DFT results

hexagonal SZn (space group P6$_3$mc), WZ, (0001)[1$\bar{1}$00] shear loading, other σ$_{ij}$ = 0
functional: DFT-r2SCAN
length of the most stretched Zn–S bond at 17.5% shear strain: 2.376 angstrom
length of the most stretched Zn–S bond at 21% shear strain: 2.396 angstrom
length of the most stretched Zn–S bond at 24.5% shear strain: 2.421 angstrom
length of the most stretched Zn–S bond at 28% shear strain: 2.458 angstrom
length of the most stretched Zn–S bond at 30.2% shear strain: 2.488 angstrom
length of the most stretched Zn–S bond at 31.5% shear strain: 2.514 angstrom